## orthorhombic copper monosulfide, r2SCAN structure, axes a < b < c
r2SCAN + Boltzmann transport with a constant relaxation time results
remark: this method missed its lab check on Hall coefficients for a constant mean free path; so anisotropic that a polycrystal's value can lie far from the mean
low-field Hall coefficient R0 for H ∥ a at T = 295 K: 3.04 ×10⁻¹⁰ m³/C
weak-field ordinary Hall coefficient at 295 K with the magnetic field along the b axis: 4.14 ×10⁻¹⁰ m³/C
ordinary part of the weak-field Hall coefficient at 295 K for H//c (RH < 0 if electron-like): 6.62 ×10⁻¹⁰ m³/C
orientationally averaged weak-field ordinary Hall coefficient at 295 K: 4.60 ×10⁻¹⁰ m³/C

## CuCo2S4 (space group Fd-3m), r2SCAN structure
PBEsol + Boltzmann transport with a constant mean free path results
remark: the same calculation in r2SCAN missed its lab check
ordinary Hall coefficient R0 in the weak-field limit at 295 K (negative for electron-like carriers): 1.93 ×10⁻¹⁰ m³/C

## orthorhombic ruthenium diboride, r2SCAN structure, axes a < c < b
r2SCAN+SOC + Boltzmann transport with a constant relaxation time results
remark: the same calculation in r2SCAN missed its lab check on Hall coefficients for a constant mean free path; a component's sign depends on the scattering that is assumed
low-field Hall coefficient R0 for H ∥ a at T = 295 K: 0.648 ×10⁻¹⁰ m³/C
weak-field ordinary Hall coefficient at 295 K with the magnetic field along the b axis: 3.11 ×10⁻¹⁰ m³/C
ordinary part of the weak-field Hall coefficient at 295 K for H//c (RH < 0 if electron-like): 6.82 ×10⁻¹⁰ m³/C
orientationally averaged weak-field ordinary Hall coefficient at 295 K: 3.52 ×10⁻¹⁰ m³/C

## YGa2 (space group P6/mmm)
r2SCAN + Boltzmann transport with electron-phonon scattering results
remark: this method missed its lab check on Hall coefficients for a constant mean free path; the lattice has imaginary phonons at 295 K in one or more functionals; the phonons aren't converged
low-field Hall coefficient R0 for H ∥ a at T = 295 K: 3.26 ×10⁻¹⁰ m³/C
ordinary part of the weak-field Hall coefficient at 295 K for H//c (RH < 0 if electron-like): 4.87 ×10⁻¹⁰ m³/C
orientationally averaged weak-field ordinary Hall coefficient at 295 K: 3.79 ×10⁻¹⁰ m³/C
295 K Hall mobility calculated from directional means (phonon scattering only): 14 cm² V⁻¹ s⁻¹

## β-Mn-type Mo3Re2C, r2SCAN structure
PBEsol + Boltzmann transport with a constant relaxation time results
remark: the same calculation in r2SCAN missed its lab check on Hall coefficients for a constant mean free path
ordinary Hall coefficient R0 in the weak-field limit at 295 K (negative for electron-like carriers): -0.432 ×10⁻¹⁰ m³/C

## BaIr2In9 (space group P6/mmm), r2SCAN structure
r2SCAN+SOC + Boltzmann transport with a constant relaxation time results
remark: the same calculation in r2SCAN missed its lab check on Hall coefficients for a constant mean free path
low-field Hall coefficient R0 for H ∥ a at T = 295 K: 15.0 ×10⁻¹⁰ m³/C
ordinary part of the weak-field Hall coefficient at 295 K for H//c (RH < 0 if electron-like): 27.9 ×10⁻¹⁰ m³/C
orientationally averaged weak-field ordinary Hall coefficient at 295 K: 19.3 ×10⁻¹⁰ m³/C

## Sc2Rh5GaB2 (space group #127), r2SCAN structure
PBEsol + Boltzmann transport with a constant relaxation time results
remark: the same calculation in r2SCAN missed its lab check on Hall coefficients for a constant mean free path; so anisotropic that a polycrystal's value can lie far from the mean
low-field Hall coefficient R0 for H ∥ a at T = 295 K: 6.69 ×10⁻¹⁰ m³/C
ordinary part of the weak-field Hall coefficient at 295 K for H//c (RH < 0 if electron-like): 19.3 ×10⁻¹⁰ m³/C
orientationally averaged weak-field ordinary Hall coefficient at 295 K: 10.9 ×10⁻¹⁰ m³/C

## CaRh2Si2 (space group #139), r2SCAN structure
PBEsol + Boltzmann transport with a constant mean free path results
remark: the same calculation in r2SCAN missed its lab check; the mean Hall coefficient's sign depends on the scattering that is assumed
low-field Hall coefficient R0 for H ∥ a at T = 295 K: 1.87 ×10⁻¹⁰ m³/C
ordinary part of the weak-field Hall coefficient at 295 K for H//c (RH < 0 if electron-like): -5.17 ×10⁻¹⁰ m³/C
orientationally averaged weak-field ordinary Hall coefficient at 295 K: -0.476 ×10⁻¹⁰ m³/C

## YCuAl (space group #189), r2SCAN structure
HSE06 + Boltzmann transport with a constant relaxation time results
remark: the same calculation in r2SCAN missed its lab check on Hall coefficients for a constant mean free path
low-field Hall coefficient R0 for H ∥ a at T = 295 K: 1.59 ×10⁻¹⁰ m³/C
ordinary part of the weak-field Hall coefficient at 295 K for H//c (RH < 0 if electron-like): 4.97 ×10⁻¹⁰ m³/C
orientationally averaged weak-field ordinary Hall coefficient at 295 K: 2.72 ×10⁻¹⁰ m³/C

## Pt5AlP (space group #123), r2SCAN structure
r2SCAN+SOC + Boltzmann transport with a constant relaxation time results
remark: the same calculation in r2SCAN missed its lab check on Hall coefficients for a constant mean free path; a component's sign depends on the scattering that is assumed
low-field Hall coefficient R0 for H ∥ a at T = 295 K: 13.3 ×10⁻¹⁰ m³/C
ordinary part of the weak-field Hall coefficient at 295 K for H//c (RH < 0 if electron-like): 0.386 ×10⁻¹⁰ m³/C
orientationally averaged weak-field ordinary Hall coefficient at 295 K: 9.01 ×10⁻¹⁰ m³/C

## HfCoP (space group #62), r2SCAN structure, axes b < a < c
r2SCAN+SOC + Boltzmann transport with a constant mean free path results
remark: the same calculation in r2SCAN missed its lab check; its Fermi surface is small, so slight doping could change this greatly
low-field Hall coefficient R0 for H ∥ a at T = 295 K: -215 ×10⁻¹⁰ m³/C
weak-field ordinary Hall coefficient at 295 K with the magnetic field along the b axis: 26.9 ×10⁻¹⁰ m³/C
ordinary part of the weak-field Hall coefficient at 295 K for H//c (RH < 0 if electron-like): 130 ×10⁻¹⁰ m³/C
orientationally averaged weak-field ordinary Hall coefficient at 295 K: -19.3 ×10⁻¹⁰ m³/C

## YVB4 (space group Pbam), r2SCAN structure, axes c < a < b
PBEsol + Boltzmann transport with a constant mean free path results
remark: the same calculation in r2SCAN missed its lab check; so anisotropic that a polycrystal's value can lie far from the mean
low-field Hall coefficient R0 for H ∥ a at T = 295 K: -26.9 ×10⁻¹⁰ m³/C
weak-field ordinary Hall coefficient at 295 K with the magnetic field along the b axis: -18.3 ×10⁻¹⁰ m³/C
ordinary part of the weak-field Hall coefficient at 295 K for H//c (RH < 0 if electron-like): 26.9 ×10⁻¹⁰ m³/C
orientationally averaged weak-field ordinary Hall coefficient at 295 K: -6.11 ×10⁻¹⁰ m³/C